Computed values

At the r²SCAN level, an O atom (bonded to 3 In and 1 Zn at 2.10 to 2.27 Å) in a-InGaZnO4 model prepared by cooling at 270 K/ps (melt-quench model no. 1, without defects) (remark: such values missed their lab check; a learned potential made the glass) shows a ¹⁷O quadrupole coupling constant (C_Q) of -3.26 MHz and an EFG asymmetry parameter η of 0.81.

According to r²SCAN+rVV10, one Xe atom in P-doped silica glass (PSG, atomic P/Si = 1/8, Si32P4O74 supercell) (saddle point at the diffusion bottleneck in one simulation cell, ring of 11 Si + 1 P + 12 O, center 2.09 Å from the nearest unperturbed host atom, closest contact d(Xe–O) = 2.76 Å) (remark: the glass is a bond-switching model) has a net Bader charge of the xenon atom of 0.06 e, a max. atomic displ. (host atoms) of 0.90 Å and a strain energy of the glass network of 1.23 eV.

At the GGA-PBEsol level, Ti at the Σ11 (113)[1-10] symmetric tilt grain boundary of fcc Rh (1 solute atom per 0.84 nm²) (remark: the same calculation in r2SCAN missed its lab check) shows a minimum segregation energy over all sites, relative to a substitutional site in bulk Rh (negative if bound) of -0.06 eV.

At the RPBE//rev-vdW-DF2 level, the surface reaction CHNH_ads → CH_ads + NH_ads on Mo5Si3(110), Si termination (remark: not checked against measurements) shows an energy change of the surface reaction, each species adsorbed on its own of -0.79 eV.

According to binary-encounter-Bethe (BEB) theory on Hartree-Fock orbitals with an ωB97M-V threshold, gaseous CHCl2I (name: dichloroiodomethane) (remark: not checked against measurements) has a 10 eV total electron ionisation (EI) cross-section of 0.0401 Å², a 12 eV total electron ionisation (EI) cross-section of 0.723 Å², a 15 eV total electron ionisation (EI) cross-section of 2.56 Å², a 20 eV total electron ionisation (EI) cross-section of 5.70 Å², a 30 eV total electron ionisation (EI) cross-section of 9.77 Å² and a 50 eV total electron ionisation (EI) cross-section of 12.8 Å².

At the transition-state theory on r²SCAN+rVV10 level, the reaction H* + H* → H2(g) (recombinative desorption) at neighbouring atoms of two dimers in one row (Si-H and Si-H) on H-covered Si(001)-2×1, with one Sb atom just under the site (2.36 nm² cell) (remark: this method missed its lab check on barriers; its electronic state is in doubt) shows a log10[k(400 °C)/s⁻¹] of 2.3, a log10[k(600 °C)/s⁻¹] of 4.8, a log10[k(800 °C)/s⁻¹] of 6.4 and a log10[k(1000 °C)/s⁻¹] of 7.5.

At the RPBE//rev-vdW-DF2 level, the reaction 1.321 TaSi2(s) + TaCl5(g) → 0.4643 Ta5Si3(s) + 5/4 SiCl4(g) (remark: this method missed its lab check, putting depositions too far uphill) shows a ΔE_elec of reaction of -0.15 eV, a reaction free energy at 200 °C with each gas at 1 bar of -0.22 eV, a reaction free energy at 300 °C with each gas at 1 bar of -0.24 eV and a reaction free energy at 400 °C with each gas at 1 bar of -0.25 eV.

According to rev-vdW-DF2, NH on Se's site in free-standing monolayer 2H-MoSe2 has a stable defect charge q (E_F = midgap) of 0.00 e.

At the r²SCAN level, the fcc Rh(111) / fcc Al(111) junction (listed from the bottom up, strained by up to 2.6%, close-packed rows parallel) (remark: an idealized interface) shows a net charge per unit area of the bottom Rh from Bader analysis of -18.3 e/nm² and a net charge per unit area of the top Al from Bader analysis of 18.3 e/nm².

At the rev-vdW-DF2 level, H2O* + O* → 2 OH* on the Mo(111) surface (remark: not checked against measurements) shows an energy change of the surface reaction, each species adsorbed on its own of -0.44 eV.

According to transition-state theory on ωB97M-V//r²SCAN+rVV10, the reaction O-H* + Ru(tmm)(CO)3 → O-Ru(CO)3(tmm·H)* (Ru(tmm)(CO)3 = tricarbonyl(trimethylenemethane)ruthenium) at a full inhibitor layer of CF3COOH (bound by CF3COOH + OH* → C2O2F3* + H2O; 3.4 per nm²), less one molecule per cell, on a-SiO2 with a surface OH coverage of 4.1 per nm² (1.45 nm² slab cell, gas phase at 10 Pa) (remark: not checked against measurements; from a constrained structure, not a true saddle; one patch of a glass that a learned potential made; the slab has a lower form; with estimated vibrations) has an Arrhenius activation energy of the surface reaction starting from the adsorbed state at 250 °C of 1.29 eV, a log10[k(250 °C)/s⁻¹] for the adsorbed precursor state reacting of -0.5, a log10(k_−1/s⁻¹) for the reverse step at 250 °C of 2.9 and a log10 of forward reaction events per site per second at 250 °C, disregarding the reverse reaction of -8.5.

According to transition-state theory on r²SCAN+rVV10, the reaction N-H* + Hf(MeCp)2Me(OMe) → N-Hf(MeCp)2Me* + MeOH (Hf(MeCp)2Me(OMe) = methoxo(methyl)bis(methylcyclopentadienyl)hafnium) at a full inhibitor layer of butanal (bound by butanal → C4H8O*; 0.9 per nm²) on amorphous Si3N4 with surface densities of 4.3 NH2 and 4.3 NH per nm² (1.16 nm² slab cell, gas phase at 10 Pa) (remark: not checked against measurements; its edge-sharing tetrahedra may be unusually reactive; one patch of a glass that a learned potential made; the slab has a lower form; with estimated vibrations) has a log10(net TOF / s⁻¹) at 150 °C, without competing reactions of -6.2, a log10(net TOF / s⁻¹) at 250 °C, without competing reactions of -5.9 and a log10(net TOF / s⁻¹) at 350 °C, without competing reactions of -5.6.